[PBE+D3(BJ)] NiCoO₄ (R3̄m), -3% uniaxial strain parallel to [112̄0]: volume = 10.0 Å³/atom